DFT results

We ran r2SCAN on WMoCr2 intermetallic in No. 225 and found that its net magnetization is 0.061 T and its P(E_F) is -20 %.
We ran r2SCAN on Ca2Cu5Ga4 intermetallic in No. 69 and found that its magnitude of C_Q(Ga) is 35.3 MHz and its position of the highest-frequency peak in the gallium NQR spectrum is 18.0 MHz.
We ran r2SCAN on MgFeRh2 intermetallic in No. 225 (remark: metallic, and in good metals electrons carry most of the heat) and found that its B/G is 2.10, its compressional wave velocity is 5.73 km/s, its transverse sound velocity is 3.09 km/s, its average sound velocity is 3.45 km/s, its θ_Debye is 427 K and its minimum lattice thermal conductivity is 1.1 W/m·K.
We ran r2SCAN on BaMnCm2S5 in No. 140 and found that its B/G is 1.90, its compressional wave velocity is 4.03 km/s, its transverse sound velocity is 2.24 km/s, its average sound velocity is 2.50 km/s, its θ_Debye is 261 K and its minimum lattice thermal conductivity is 0.58 W/m·K.
When the strontium zirconium nitride SrZr2N3 in No. 71 is calculated with r2SCAN, the shear modulus is 77.2 GPa, the Young modulus is 198 GPa, the negative ratio of transverse to axial strain is 0.28, the mass density is 5.73 g/cm^3, the bulk modulus (K) is 148 GPa and the universal elastic anisotropy index is 1.4.
We ran HSE06 on Rb2MgThSe4 in P2/m and found that its theoretical energy gap is 2.63 eV.
When antimony-121 Mössbauer spectra of rhodium tin antimonide Rh4SnSb in No. 63 is calculated with r2SCAN, the Sb Mössbauer shift δ (w.r.t. InSb) is 2.15 mm/s, the Sb quadrupole coupling constant is -9.38 mm/s, the electric field gradient V_zz at Sb is 21.4 ×10²¹ V/m² and the (V_xx − V_yy)/V_zz at the Sb site is 0.40.
We ran r2SCAN on CP2V5 in No. 55 and found that its average volume per atom is 11.6 Å^3/atom.